Simulation summary

1. reaction RhO(MeCp)* → Rh(MeCp)* + O* on Rh(111): optB88-vdW//rev-vdW-DF2 (remark: the same calculation in rev-vdW-DF2 missed its lab check) transition-state energy relative to the adsorbed reactant 0.16 eV
2. a Si dangling bond (backed by two Si and one O) near the interface of HfO2/SiO2 on Si(001) (model 2), 0.6 Å into the Si from interface 1, the upper (001) face of Si against SiO2: r2SCAN meta-GGA (remark: one site in one model; shallow levels aren't counted) stable charge state throughout the Si band gap 0.00 e
3. gas-phase dissociative ionization e⁻ + i-Si4H10 → SiH(SiH3)2 + SiH3⁺ + 2 e⁻: PBE0-D3(BJ)//ωB97X-D3(BJ) (remark: not checked against measurements) thermochemical threshold at 0 K 11.30 eV
4. the gas-phase ion-pair formation e⁻ + W(CO)2(NO) → W(CO)2⁺ + NO⁻ + e⁻: PBE0-D3(BJ)//ωB97X-D3(BJ) (remark: not checked against measurements; a ground state's spin is unsure) thermochemical threshold at 0 K 10.52 eV
5. SiMe3(NHSiMe3) adsorbed on β-Si3N4(0001) with 6.0 OH and 6.0 NH per nm², coverage 0.67 per nm², intact: r2SCAN+rVV10 (remark: not checked against measurements; the surface is metastable, as it has a lower form) electronic adsorption energy ΔE$_{ads}$, exothermic negative -0.86 eV
6. amorphous HfO$_2$ with 6.7 OH/nm², reaction O-[C6H11]* + MoCl5 → O-MoCl4* + [C6H11]Cl at a full inhibitor layer of 3-hexyne (bound by hexyne + H* → C6H11*; 2.5 per nm²), 1.19 nm² cell, gas at 10 Pa: transition-state theory on optB88-vdW//r2SCAN+rVV10 (remark: not checked against measurements; an unconfirmed saddle; one patch of a glass that a learned potential made; the adsorbed precursor is ionized, so this holds only at about one per cell; the separated products may be too high; with estimated vibrations) log10 of the net rate per site in s⁻¹ at 250 °C, for this reaction in the absence of competing ones -4.3, log10 of the net rate per site in s⁻¹ at 400 °C, for this reaction in the absence of competing ones -3.5, log10 of the net rate per site in s⁻¹ at 550 °C, for this reaction in the absence of competing ones -3.0
7. H loss from adsorbed SiH$_4$ to give SiH$_3$* and H* on the Co/Si termination of CoSi(100) after preadsorption of 8.5 Cl atoms nm⁻², 1.17 nm² cell: harmonic transition-state theory on r2SCAN+rVV10//rev-vdW-DF2 (remark: the same calculation in rev-vdW-DF2 missed its lab check on clean surfaces' barriers; the surface itself rearranges; the energy of spin polarization is rev-vdW-DF2's; the slab's lower magnetic state isn't used) log₁₀ of the forward rate constant k$_f$ (s⁻¹) at 200 °C 2.5, log₁₀ of the forward rate constant k$_f$ (s⁻¹) at 300 °C 3.8, log₁₀ of the forward rate constant k$_f$ (s⁻¹) at 400 °C 4.8, log10 of the backward rate constant in site⁻¹ s⁻¹ at 300 °C and unit coverages 6.3, log10 γ (reaction probability per gas-phase collision with the surface, no blocking by the layer, 300 °C) -8.3
8. amorphous multicomponent oxide with In, Ga and Zn cations in a mole ratio of 1:3:6, H atom (neighbours Zn at 1.81 Å (which has 5 O), Zn at 1.83 Å (4 O); nearest O at 2.18 and 2.52 Å) with the most spin in its sphere at interstitial H (charge 0; as H on metal; nearest metals Zn at 1.8 Å, Zn at 1.8 Å, Ga at 2.9 Å, Ga at 2.9 Å and Zn at 3.2 Å): r2SCAN meta-GGA (remark: a learned potential made the glass; the structure isn't a minimum in HSE06; this form is never the stable one in HSE06) ¹H isotropic hyperfine parameter a 813 MHz, smallest-magnitude eigenvalue of the ¹H hyperfine matrix 811 MHz, principal value of A(¹H) with the second-largest magnitude 813 MHz, A$_{max}$(¹H) (hyperfine principal value of largest magnitude) 815 MHz
9. the second intermediate in the aqueous cleavage of the Si-N bond of SiF3-N(SiH3)2 (a cluster model of silicon nitride) by H2F3⁻, 3 further explicit waters, etchant at 1 mol/L, associative path; at this point: adduct: ωB97M-V/SMD//B3LYP-D4 bond order (Wiberg) of the Si–N linkage to the departing fragment 0.59, intrinsic atomic orbital (IAO) charge on the Si center 1.94 e, IAO atomic charge on the departing N atom -1.33 e
10. amorphous In-Ga-Zn oxide (In:Ga:Zn = 1:1:4), Zn atom (bonded to 4 O at 1.94 to 2.06 Å), defect-free, quenched sample 2: r2SCAN meta-GGA (remark: such values missed their lab check; a learned potential made the glass) ⁶⁷Zn quadrupole coupling constant (C_Q) 12.6 MHz, EFG asymmetry parameter η 0.86
11. Si(001)-(2×1):Cl surface, apart from the reacting sites, reaction GeH4(g) → GeH3* + H* (dissociative adsorption) at the two atoms of one dimer (bare Si and bare Si), 2.36 nm² cell: transition-state theory on HSE06-D3(BJ)//r2SCAN+rVV10 with a ωB97M-V cluster correction (remark: r2SCAN+rVV10 missed its lab check on barriers) log10 of the rate constant in s⁻¹ from the adsorbed state at 800 °C 10.6, log10 of the rate constant in s⁻¹ from the adsorbed state at 1000 °C 10.9
12. bare W(110) slab, bis(cyclopentadienyl)dimethylhafnium adsorbed on a full inhibitor layer of ethanol (bound by EtOH → C2H5O* + ½ H2; 6.7 per nm²), 1.48 nm² cell, gas at 10 Pa: transition-state theory on optB88-vdW//r2SCAN+rVV10 (remark: not checked against measurements; with estimated vibrations) log10 θ$_{eq}$ of the intact molecule at 250 °C, neglecting reactions -7.3
13. bare Ru(0001) slab, (benzene)(1,3-cyclohexadiene)ruthenium adsorbed on a full inhibitor layer of acetylacetone (enol) (bound by Hacac → C5H7O2* + ½ H2; 2.5 per nm²), 1.57 nm² cell: r2SCAN+rVV10 shortest H–O distance between the molecule and an inhibitor (H in the molecule, O in the inhibitor) 2.27 angstrom, z-position of the precursor Ru relative to the top heavy atom of the undisturbed layer 0.0 angstrom, net Bader charge of the adsorbed molecule 0.00 e
14. interstitial O in amorphous In-Ga-Zn oxide (In:Ga:Zn = 2:3:1), at a site where it rests at charge 0 as a peroxide ion, with O bonded to In at 2.12 Å, In at 2.19 Å, and O bonded to Ga at 2.00 Å, Ga at 2.03 Å: HSE06 (relaxed in HSE06) (remark: a learned potential made the glass; not checked against measurements, and a related check on crystals missed; one site in one model) effective Hubbard correlation energy U of the defect -0.57 eV
15. cubic diamond (carbon), $\mathrm{Cu_{C}}$ defect, charge 0, spin 3/2, about Td symmetry, nucleus: Cu with 4 C at 1.79 Å, part of the defect and with the most spin: PBEsol on HSE06 geometries (remark: not checked against measurements) ⁶³Cu quadrupole coupling constant C$_Q$ 0.00 MHz
16. substitutional Co on Al sites at the RuAl(110)/TiN(111) interface (Ti-terminated TiN), substituting for Al 1.3 Å from the interface plane, one solute atom per 1.64 nm², matched at 13:21 surface cells, rotated by 11.3°, TiN strained by 1.7% and -1.2%: r2SCAN meta-GGA (remark: not checked against measurements; an idealized interface, with no sites tried inside the TiN) segregation energy E$_{seg}$ (zero: solute substituting in bulk RuAl, negative: bound) -0.24 eV
17. elementary step Ir(acac)2* → Ir(CH$_3$C(O)CC(CH$_3$)O)(acac)* + H* over Ir(211), acac: acetylacetonate: r2SCAN+rVV10//rev-vdW-DF2 (remark: this method puts whole depositions too far uphill) surface reaction energy ΔE, each adsorbate in its own cell -0.63 eV
18. anosovite-type tritantalum pentanitride, $\mathrm{Ru_{Ta}}$ defect, on the 8f site with 6 N neighbours at a mean 2.09 Å: DD-RSH-CAM nearest-neighbour Ru–N distance, charge state +3 1.94 angstrom, off-centre displacement of the Ru atom at charge +3 0.13 angstrom, nearest-neighbour Ru–N distance, charge state 0 1.92 angstrom, off-centre displacement of the Ru atom at charge 0 0.04 angstrom, nearest-neighbour Ru–N distance, charge state -1 1.99 angstrom, off-centre displacement of the Ru atom at charge -1 0.08 angstrom
19. vapor-phase elimination of atomic Cl from SCl$_3$ to give SCl$_2$: r2SCAN-D4//ωB97X-D3(BJ) (remark: not checked against measurements) 0 K bond dissociation energy 1.17 eV
20. adsorbed OH on the NH-terminated TiN(111) surface, with NH groups occupying all of the next N positions, coverage 1.08 per nm², intact: rev-vdW-DF2 (remark: an idealized termination; a bond of the surface opens) shortest bond from adsorbate O to surface Ti 1.83 angstrom
21. GaN(10-10), with one NH2 on each top Ga and one H on each top N, reaction N-H* + MoO2Cl2 → N-MoO2Cl* + HCl (first ligand exchange), 0.99 nm² cell: transition-state theory on RPBE//r2SCAN+rVV10 (remark: r2SCAN+rVV10 missed its lab check on barriers; a higher saddle may lie on the way; the products lie above the transition state) log10 of the rate constant in s⁻¹ from the adsorbed state at 100 °C 6.5, log10 of the rate constant in s⁻¹ from the adsorbed state at 200 °C 7.7, log10 of the rate constant in s⁻¹ from the adsorbed state at 300 °C 8.5, log10 of the rate constant in s⁻¹ from the adsorbed state at 400 °C 9.0
22. BuNH2 adsorbed on amorphous Al2O3 with 7.2 OH per nm², coverage 0.90 per nm², intact: rev-vdW-DF2//r2SCAN+rVV10 (remark: not checked against measurements; one small patch, and a learned potential made the glass; the surface is metastable, as it has a lower form) electronic adsorption energy ΔE$_{ads}$, exothermic negative -1.57 eV
23. α-diarsenic triselenide, $\mathrm{Sn_{Se}}$ defect, on the 4e site with 2 As neighbours at a mean 2.41 Å: r2SCAN+rVV10 with HSE06 band edges (remark: a charge may not be stable; such peaks were too low in GaN) peak photon energy emitted if electron capture by the +1 charge state is radiative 1.07 eV
24. gas-phase dissociation GaMe(nPr) → Ga(nPr) + CH3: B2GP-PLYP-D3(BJ)//ωB97X-D3(BJ) (remark: not checked against measurements) 0 K bond dissociation energy 1.42 eV
25. gas-phase dissociative ionization e⁻ + Zn(allyl)2 → Zn(allyl) + allyl⁺ + 2 e⁻: ωB97M-V//ωB97X-D3(BJ) (remark: not checked against measurements) thermochemical threshold at 0 K 10.36 eV
26. reaction Al(N(CH3)2)2(iPr-amd)* → Al(N(CH3)2)(iPr-amd)* + N(CH3)2* on Al/Ni-terminated NiAl(110), iPr-amd: N,N'-diisopropylacetamidinate: rev-vdW-DF2 Al-N bond length in the transition state (breaking bond) 2.66 angstrom, transition-state imaginary-mode wavenumber with immobile slab atoms, sign dropped 71 cm⁻¹, q$_{ads}$(TS), net Bader charge -0.39 e, E$_{ZPE}$(TS) − E$_{ZPE}$(IS) -0.01 eV
27. C dangling bond (backed by three Si) near the interface of nitrided SiO2 on 4H-SiC(11-20), 0.8 Å into the 4H-SiC from interface 1: HSE06 hybrid DFT (remark: one site in one model; one charge is only metastable; this method failed its lab check) vertical transition level for charge +1 to 0 above the VBM of 4H-SiC 0.06 eV, ionic relaxation energy in charge state 0 after a vertical transition from charge state +1 0.46 eV, mass-weighted displacement ΔQ between charge states +1 and 0 1.1 amu^½ Å
28. N_O in low-density a-InGaZnO$_4$ (5.53 g/cm³), at an O site originally bonded to Zn at 1.96 Å, In at 2.05 Å, In at 2.07 Å, Fermi level at the conduction band minimum, against ½N2 and ½O2: HSE06 (relaxed in HSE06) (remark: a learned potential made the glass; not checked against measurements, and a related check on crystals missed; one site in one model; includes a lasting rearrangement of the glass) formation energy of the defect in the +1 charge state 5.94 eV
29. ScAl$_7$N$_8$ (space group Cm, No. 8), $\mathrm{H_{i}}$ defect, an ordered alloy: DD-RSH-CAM (remark: a lower state may be missing; this method missed its lab check) highest stable charge state 1 e, lowest stable charge state -1 e
30. gaseous HfCp(OMe)2⁺, cation of: (cyclopentadienyl)dimethoxohafnium: ωB97M-V//ωB97X-D3(BJ) spin multiplicity of the ground state 1
31. zircon-type hafnium(IV) silicate, $\mathrm{C_{O}}$ defect: HSE06 hybrid DFT (remark: an unsure finite-size correction; the host's gap may be too narrow) trap level E$_t$ − E$_v$ (6+/4+) 1.42 eV, trap depth E$_c$ − E$_t$ (6+/4+) 5.80 eV
32. polar orthorhombic (Pca21) HfO2 with In on 6.25% of the cation sites and compensating vacancies on 1.56% of the O sites, stress-free, one quasi-random Hf30In2O63 cell, uniform polarization reversal through the tetragonal structure: HSE06 on r2SCAN+rVV10 geometries (remark: not checked against measurements) polarisation switching barrier 62.8 meV per formula unit